With harmonic transition-state theory on rev-vdW-DF2, we obtain for CH₃C(CH₂)(CH₃)N* dissociation to CH₃C(CH₂)CH₃* + N* on B/Mo(110) with 23.2 B atoms/nm² (simulation cell of 1.12 nm² in the surface plane) (remark: this method missed its lab check on clean surfaces' barriers) a log10(kf/s⁻¹) at 200 °C of 2.5, a log10(kf/s⁻¹) at 300 °C of 4.5, a log10(kf/s⁻¹) at 400 °C of 5.9 and a log10(k_rev/s⁻¹) at 300 °C, per site at unit coverages of 1.3. Calculations on the reaction CH3CH2OH* → CH3CH2O* + H* on Ir(111) precovered with 1.9 (MeCp) per nm² (1.61 nm² cell) with harmonic transition-state theory on optB88-vdW//rev-vdW-DF2 (remark: the same calculation in rev-vdW-DF2 missed its lab check on clean surfaces' barriers) yield a log10(kf/s⁻¹) at 200 °C of 7.2, a log10(kf/s⁻¹) at 300 °C of 8.1, a log10(kf/s⁻¹) at 400 °C of 8.7 and a log10(k_rev/s⁻¹) at 300 °C, per site at unit coverages of 8.1. Calculations on the reaction SiHCl2* → SiCl2* + H* on Rh(100) with harmonic transition-state theory on RPBE//rev-vdW-DF2 (remark: the saddle is mainly another motion than the bond's breaking) yield a log10(kf/s⁻¹) at 200 °C of 12.8, a log10(kf/s⁻¹) at 300 °C of 12.8, a log10(kf/s⁻¹) at 400 °C of 12.7 and a log10(k_rev/s⁻¹) at 300 °C, per site at unit coverages of 4.8. With harmonic transition-state theory on optB88-vdW//rev-vdW-DF2, we obtain for the reaction Ru(C6H6)(tmm)* → Ru(C6H6)* + tmm* on Ru(0001) precovered with 10.1 O per nm² (1.59 nm² cell, tmm: trimethylenemethane) (remark: the same calculation in rev-vdW-DF2 missed its lab check on clean surfaces' barriers; the path may rise further; only an estimate, as no saddle converged; may be too fast, as any rise to the separated fragments isn't counted) a log10(kf/s⁻¹) at 200 °C of 5.5, a log10(kf/s⁻¹) at 300 °C of 6.6, a log10(kf/s⁻¹) at 400 °C of 7.5 and a log10 of the probability of reaction per impinging gas molecule at 300 °C, provided the layer does not block it of -0.8. Calculations on CO₂(ads) → CO(ads) + O(ads) on RuAl(110) with mixed Al/Ru termination with harmonic transition-state theory on r²SCAN+rVV10//rev-vdW-DF2 (remark: the same calculation in rev-vdW-DF2 missed its lab check on barriers; the slab's lower magnetic state isn't used) yield a log10(kf/s⁻¹) at 200 °C of 11.6, a log10(kf/s⁻¹) at 300 °C of 11.9, a log10(kf/s⁻¹) at 400 °C of 12.0, a log10(k_rev/s⁻¹) at 300 °C, per site at unit coverages of -3.7 and a log10 of the probability of reaction per surface impingement from the gas at 300 °C of 0.0.